crystal; space group; system; method; remark; result
CrPd8; I4/mmm; (110) surface, 11.6 Å film; SOGGA; not the ground state; work function φ 5.00 eV
Bi2Sb4SeTe8; -; sheet; r2SCAN+D3(BJ)-ATM; doubtful; CBM depth below vacuum 4.28 eV
Hf₄ZnInN₂; P6̄m2, No. 187; Al atom occupying a Zn lattice site (Al_Zn), 1 of 4 replaced; HSE06 hybrid DFT; -; density of states within about 0.4 eV of the Fermi energy 0.272 states/eV per atom
Fe2Co3; P-6m2; -; DFT (PBEsol); doubtful; "length of lattice vector a 2.447 Å; cell length c 19.62 Å"
(001) LaAs₂ surface; P2₁/c, No. 14; 5.1 Å thin film; DFT (PBEsol); -; γ_surf 1.01 J/m²
(110) Co₄Zn surface; I4/m, No. 87; 3.9 Å thin film; r2SCAN+SOC; -; γ_surf 2.60 J/m²
V₅RuSi₂; P4̄m2, No. 115; neutral vanadium monovacancy (v_V) (site 2 of 2), supercell size: 32 atoms, reference: pure elements; DFT-LDA; doubtful: it includes the strain energy of another functional's geometry; E_f 3.40 eV
ScZr5Rh6; Cmmm; -; HSEsol; -; computed band gap 0.00 eV
ZrPdSi; P-62m; (10-10) surface, 11.4 Å film; HSE06 hybrid DFT; -; computed band gap 0.00 eV
Al4P3As; Pmm2; neutral As vacancy, 32-atom cell; HSE06 hybrid DFT; -; "mean radial shift ⟨Δr⟩ of the defect's first neighbours (negative if inward) -0.228 Å; largest host-atom relaxation distance 0.453 Å"
FeCo₂SiGe; Pmma, No. 51; -; MACE-MPA-0 (machine-learned potential); -; cell volume per atom 12.3 Å3/atom
W₂Cr₂CN₃; P6̄m2, No. 187; Mo atom occupying a W lattice site (Mo_W), doped with 12.5% molybdenum; HSE06 hybrid DFT; -; density of states within about 0.4 eV of the Fermi energy 0.410 states/eV per atom
(010) HfPtSi₂ surface; Pmn2₁, No. 31; 17.1 Å thin film; r2SCAN+rVV10; doubtful: it includes the strain energy of another functional's geometry; γ_surf 2.12 J/m²
Mn₃Sb; -; (111) film, ~9 Å thick, outermost Mn replaced by Fe; r2SCAN meta-GGA; -; computed band gap 0.00 eV
HfSb; P2₁3, No. 198; Ti atom occupying a Hf lattice site (Ti_Hf), 1 of 16 replaced; DFT (PBEsol); -; substitution energy 0.21 eV
MoW₅Fe₂S₈; P1, No. 1; -; MACE-MPA-0 (machine-learned potential); -; "vt (polycrystal) 2.250 km s⁻¹; elastic Debye temperature θD 292.5 K"